We ran r²SCAN+rVV10+SOC on K4SnGeSe2Te2 in #6 and found that its hole mass (harmonic mean over directions) is 0.406 m_e.
We ran r²SCAN+rVV10 on Zn2GaPN4 in #82 and found that its hole mass (harmonic mean over directions) is 0.996 m_e.
When Fr2NbSeBr5 in #107 is calculated with r²SCAN+D3(BJ)-ATM (remark: doubtful), the hole mass (harmonic mean over directions) is 1.755 m_e.
We ran SCAN+rVV10 on In2Al2SbAs3 in #8 and found that its hole mass (harmonic mean over directions) is 0.136 m_e.
When Ca2CdS3 in #71 is calculated with DFT-PBEsol (remark: doubtful), the hole mass (harmonic mean over directions) is 0.601 m_e.
When Ga4Se3S in #186 is calculated with revTPSS, the hole mass (harmonic mean over directions) is 0.342 m_e.
When MgZnO2 in #160 ((0001)-plane biaxial strain: -2%) is calculated with WC (remark: doubtful), the hole mass (harmonic mean over directions) is 0.725 m_e.
When Y2H2O2SeS in Pm is calculated with r²SCAN+D3(BJ)-ATM (remark: doubtful), the hole mass (harmonic mean over directions) is 1.000 m_e.
We ran r²SCAN-L on BiAlS3 in #11 and found that its hole mass (harmonic mean over directions) is 0.558 m_e.
When BeZn3SeTe3 in #25 is calculated with PBEsol+SOC, the hole mass (harmonic mean over directions) is 0.196 m_e.
We ran DFT (LDA) on K2MgSiTe4 in #82 (remark: doubtful) and found that its hole mass (harmonic mean over directions) is 0.525 m_e.
We ran DFT-PBEsol on SrSnWO6 in #149 (remark: doubtful) and found that its hole mass (harmonic mean over directions) is 6.030 m_e.
When CaMgSe2 in #123 is calculated with DFT-PBEsol, the hole mass (harmonic mean over directions) is 0.315 m_e, the shear modulus (Hill average) is 37.53 GPa, the Young's modulus (Hill average) is 92.47 GPa, the elastic constant C11 is 106.2 GPa and the elastic constant C12 is 41.29 GPa.
When SrV2PdSe8 in #147 is calculated with vdW-DF-cx (remark: doubtful: the gap is so narrow that the bands may be inverted), the hole mass (harmonic mean over directions) is 0.865 m_e.
When Cd4Zn2Se3STe2 in C2 is calculated with DFT-PBEsol, the hole mass (harmonic mean over directions) is 0.159 m_e, the shear modulus (Hill average) is 17.29 GPa, the Young's modulus (Hill average) is 46.76 GPa, the highest zone-centre vibration of the computed cell is 262.4 cm⁻¹, the energy of mixing from Cd2ZnS2Te and Cd2ZnSe2Te in the I-4m2 structure is 1.383 meV/atom and the Poisson's ratio (Hill average) is 0.352.
We ran DFT-PBEsol on CsGaH2 in Cmcm and found that its hole mass (harmonic mean over directions) is 0.238 m_e, its shear modulus (Hill average) is 7.27 GPa, its Young's modulus (Hill average) is 19.37 GPa, its Poisson's ratio (Hill average) is 0.332 and its longitudinal speed of sound in a polycrystal is 2.700 km/s.
We ran DFT-r2SCAN on KNa2BP2 in #139 and found that its hole mass (harmonic mean over directions) is 0.992 m_e.
We ran DFT-PBEsol on InAl4As4Sb in #160 and found that its hole mass (harmonic mean over directions) is 0.212 m_e.
We ran BEEF-vdW on CsHS3 in #4 (remark: doubtful) and found that its hole mass (harmonic mean over directions) is 3.478 m_e.
When KIF6 in #148 is calculated with HLE16 (remark: doubtful), the hole mass (harmonic mean over directions) is 6.328 m_e.
We ran DFT-PBEsol on PbZn2CdSe2Te2 in #8 and found that its hole mass (harmonic mean over directions) is 0.533 m_e, its shear modulus (Hill average) is 10.90 GPa, its Young's modulus (Hill average) is 29.90 GPa, its highest zone-centre vibration of the computed cell is 226.6 cm⁻¹, its Poisson's ratio (Hill average) is 0.371 and its longitudinal speed of sound in a polycrystal is 2.838 km/s.
We ran DFT-PBEsol on Ga2AlB2P5 in R3m and found that its hole mass (harmonic mean over directions) is 0.309 m_e, its shear modulus (Hill average) is 65.72 GPa, its Young's modulus (Hill average) is 162.9 GPa, its elastic constant C11 is 189.2 GPa and its elastic constant C12 is 53.66 GPa.
When Fr2Na3I5 in #12 is calculated with HISS, the hole mass (harmonic mean over directions) is 1.040 m_e.
When Sc4S2TeSeH4 in #12 is calculated with DFT-r2SCAN, the hole mass (harmonic mean over directions) is 0.201 m_e.
When ZrTi3S8 in #166 is calculated with GFN1-xTB (tight binding) (remark: doubtful: the gap is so narrow that the bands may be inverted), the hole mass (harmonic mean over directions) is 0.496 m_e.
When LuHOSe in #11 is calculated with TASK (remark: doubtful), the hole mass (harmonic mean over directions) is 0.802 m_e.
When La2FeCoO6 in #148 is calculated with DFT-r2SCAN (remark: doubtful), the hole mass (harmonic mean over directions) is 3.416 m_e.
When Ca2SnSe4 in #55 is calculated with DFT-r2SCAN (remark: doubtful), the hole mass (harmonic mean over directions) is 1.327 m_e.
When Na2PbI4 in #65 is calculated with DFT (LDA) (remark: doubtful), the hole mass (harmonic mean over directions) is 0.847 m_e.
When Sr3SSe2 in #164 is calculated with DFT-PBEsol, the hole mass (harmonic mean over directions) is 0.463 m_e, the shear modulus (Hill average) is 30.86 GPa, the Young's modulus (Hill average) is 76.20 GPa, the elastic constant C11 is 86.52 GPa and the elastic constant C12 is 24.48 GPa.
When Sc2VPO8 in #119 is calculated with SCAN+rVV10, the hole mass (harmonic mean over directions) is 5.082 m_e and the energy of mixing from ScVO4 and ScPO4 in the I41/amd structure is 8.518 meV/atom.
We ran DFT-PBEsol on GaSc4N5 in I4/m and found that its hole mass (harmonic mean over directions) is 0.390 m_e.